Computed values

## single Au adatom on free-standing monolayer h-BN containing a B monovacancy with its 3 edge atoms substituted by O
HSE06+rVV10 on r2SCAN+rVV10 geometries results
remark: the same calculation in r2SCAN+rVV10 missed its lab check
depth of the deepest binding site below the free-atom energy (positive if bound): 0.33 eV
transition-state energy for penetration relative to the free atom: 3.17 eV
most favorable site energy, adatom on the perfect sheet as reference: 0.00 eV
saddle-point energy for permeation through the sheet, relative to an adatom on the pristine sheet: 3.49 eV

## beta-tungsten monoboride (Cmcm)
DFT-PBEsol results
remark: not checked against measurements
e-ph coupling constant: 0.667
transport electron-phonon coupling constant λ_tr along a: 0.703
λ_tr along the b axis: 0.645
λ_tr,c: 0.744
ω_ln (log-averaged phonon frequency): 23.1 meV

## decomposition of surface-bound CH2C(C)C(CH)CH2 to surface-bound CH2C(C)C(C)CH2 and hydrogen adatom on Ru(10-15)
harmonic transition-state theory on optB88-vdW//rev-vdW-DF2 results
remark: the same calculation in rev-vdW-DF2 missed its lab check on barriers
log10 of the forward rate constant in s⁻¹ at 200 °C: 9.8
log10 of the forward rate constant in s⁻¹ at 300 °C: 10.4
log10 of the forward rate constant in s⁻¹ at 400 °C: 10.8
lg(k_rev/s⁻¹) at 300 °C, site-normalised, unit coverages: 6.0

## aqueous SiF3-OSO2OH, before any attack on the bond shown by the dash
ωB97M-V/SMD//B3LYP-D4 results
Wiberg index of the scissile Si–O bond to the leaving group: 0.69
IAO charge on the central Si atom: 2.18 e
IAO partial charge of the leaving oxygen atom: -0.94 e
E_HOMO: -12.368 eV
LUMO energy (may be a diffuse state): 0.474 eV

## gas-phase ligand-exchange reaction SiHCl3 + SiH3N(CH3)2 → SiCl3N(CH3)2 + SiH4
PBE0-D3(BJ)//ωB97X-D3(BJ) results
remark: not checked against measurements; part of the path wasn't followed, so the barrier may be higher
298 K activation enthalpy for the singlet channel measured from the separated-reactant asymptote: 66.6 kJ mol⁻¹

## gaseous Ni(CO)(PH3), name: carbonyl(phosphine)nickel
PBE0-D3(BJ)//ωB97X-D3(BJ) results
remark: not checked against measurements; the double hybrid and the other functionals disagree
vertical ionization potential: 6.75 eV
adiabatic ionization energy: 6.59 eV

## bare Co(0001) surface, bis(ethylcyclopentadienyl)ruthenium adsorbed on a full inhibitor layer of acetylacetone (enol) (bound by Hacac → C5H7O2* + ½ H2; 2.7 per nm²), 1.47 nm² cell
r2SCAN+rVV10 results
remark: not checked against measurements
molecular E_ads, negative for exothermic adsorption: -0.78 eV

## amorphous In-Ga-Zn oxide (In:Ga:Zn = 1:3:2), In atom (bonded to 5 O; 3.54 Å from the defect) at an O vacancy holding one H (charge -1; as H on metal; the missing O was bonded to 1 In and 2 Ga; nearest metals Ga at 1.5 Å, Ga at 1.7 Å, In at 2.7 Å, Zn at 3.1 Å and In at 3.5 Å)
LAK on r2SCAN geometries results
remark: such values missed their lab check, which had only other elements; a learned potential made the glass; metals trap two of the electrons, and in HSE06 such forms are almost never as stable as charge +1
¹¹⁵In NMR quadrupolar coupling parameter C_Q: -211 MHz